Hf2ZrNb6Mo3 in Cmmm by rev-vdW-DF2 (remark: doubtful: it includes the strain energy of another functional's geometry) → energy relative to the composition-weighted average of HfNb2Mo and ZrNb2Mo in their P4/mmm forms 0.988 meV atom⁻¹